First-principles data

[ωB97M-V//ωB97X-D3(BJ)] gas-phase dissociative electron attachment e⁻ + AlMe(Me-amd) → AlMe + Me-amd⁻, Me-amd: N,N'-dimethylacetamidinato (remark: not checked against measurements): thermochemical threshold energy at 0 K = 1.51 eV
[r²SCAN-D4//ωB97X-D3(BJ)] gas-phase ion-pair formation e⁻ + SnMe3(dmp) → SnMe3⁻ + dmp⁺ (rearranged) + e⁻, dmp: 3-dimethylaminopropyl (remark: not checked against measurements): thermochemical threshold energy at 0 K = 6.22 eV
[harmonic transition-state theory on RPBE//rev-vdW-DF2] the reaction Ru(cymene)(chd)* → Ru(chd)* + cymene* on Ru(0001), chd: 1,3-cyclohexadiene, cymene: p-cymene (remark: the path may rise further; only an estimate, as no saddle converged): log10 of the backward rate constant in s⁻¹ (300 °C, per site at unit coverages) = -16.0, log10 of the reaction probability per collision from the gas (300 °C) = -23.1
[scalar-relativistic PBE0] free pair of neutral xenon and hafnium atoms, lowest potential curve found, separated-atom asymptote set to zero (remark: not checked against measurements): interaction energy (0.4 Å apart) = 8374.6 eV, interaction energy (0.45 Å apart) = 5772.1 eV, interaction energy (0.5 Å apart) = 4112.7 eV, interaction energy (0.6 Å apart) = 2244.2 eV, interaction energy (0.7 Å apart) = 1282.1 eV, interaction energy (0.8 Å apart) = 761.1 eV
[r2SCAN] Al replacing Ni at the (110) twin boundary in NiSi with the MnP structure, lowest-energy site, one solute atom per 0.68 nm²: shortest Al-Si distance from the solute = 2.46 Å, shortest Al-Ni distance from the solute = 2.53 Å, Bader charge of the Al solute = 2.08 e, Voronoi volume of the Al solute = 13.0 Å³
[LC-ωPBE-D3(BJ)/SMD//B3LYP-D4] the aqueous cleavage of the B-O bond of [B(OH)2F-OSiH3]⁻ (a cluster model of borosilicate glass) by water (helped by H3PO4), 3 further explicit waters, etchant at 1 mol/L, dissociative path (remark: this method missed its lab check; the change with temperature is unreliable): log10 of the Eyring rate per bond in s⁻¹ (80 °C, 1 mol/L of etchant) = 6.2, log10 of the Eyring rate per bond in s⁻¹ (160 °C, 1 mol/L of etchant) = 5.6
[LAK on r²SCAN geometries] amorphous In2O3, In atom (with a share of the trapped electrons; neighbours O at 2.19, 2.21, 2.32, 2.36 and 2.38 Å; nearest metal In at 2.89 Å; 3.18 Å from the defect) at interstitial H (charge -1; as a hydroxyl; nearest metals In at 2.7 Å, In at 2.7 Å, In at 2.8 Å, In at 3.0 Å and In at 3.1 Å) (remark: such values missed their lab check, which had only other elements; a learned potential made the glass; it may ionize in a larger cell; metals trap two of the electrons, and in HSE06 such forms are almost never as stable as charge +1): quadrupole coupling C_Q of ¹¹⁵In = -261 MHz, field-gradient asymmetry η = 0.54
[r²SCAN+rVV10 on rev-vdW-DF2 geometries] adsorbate-free monoclinic WO₃(001) surface, ordered monolayer of the carboxylic acid C5H10O2 (R-COOH → RCOO* + H*, R = butyl, H* on a surface anion), 1.84 molecules/nm², 1 per cell (remark: this kind of calculation missed its lab check; such changes were mostly too negative; protons moved, so the layer isn't quite the equation's product): change in work function on coating (the step in the vacuum level, with no band bending) = -1.44 eV
[HSE06 on r²SCAN+rVV10 geometries] m-phase Hf₀.₅Zr₀.₅O₂ (P21/c), Ge dopant at 6.25% of cation sites, non-charge-compensated O vacancies at 1.56% of O sites, σ = 0, single SQS configuration, Hf₁₅Zr₁₅Ge₂O₆₃ (remark: not checked against measurements): energy relative to the polar Pca21 phase = -58.7 meV per formula unit
[r²SCAN+rVV10] Si₄₆N₃₂C₂₆H₂₈ model of a-SiCN:H at 21 at% H, reaction Si-H + H2O → Si-OH + H2 of one molecule with one Si-H bond, at one 1.48 Å bond picked as typical, with the attacked Si bonded to 1 H, 1 N and 2 C, and the leaving H to 1 Si, with the molecule beside it, before it reacts (remark: the glass is a bond-switching model): distance from the attacked Si to the leaving H = 1.48 Å, distance from the attacked Si to the molecule's O = 4.12 Å, distance from the molecule's O to the transferred H = 0.98 Å, distance from the leaving H to the transferred H = 2.94 Å
[r2SCAN] R3m-phase InGaZnO₄ doped on the O site at H/(H + O) = 2.78 at.% (1.4×10²¹ H atoms/cm³), crystal with Ga and Zn in separate layers, periodic array of neutral dopants, site beside 1 Ga and 3 Zn, at the undoped r2SCAN lattice, site symmetry m, no spin-orbit coupling (remark: not checked against measurements): Fermi level above the conduction band edge = 1.109 eV
[HSE06] In3AlAs4 [P-43m], interstitial Ti, an ordered alloy (remark: a lower state may be missing; a further charge may be stable; this method missed its lab check): highest stable charge = 3 e, lowest stable charge = 0.00 e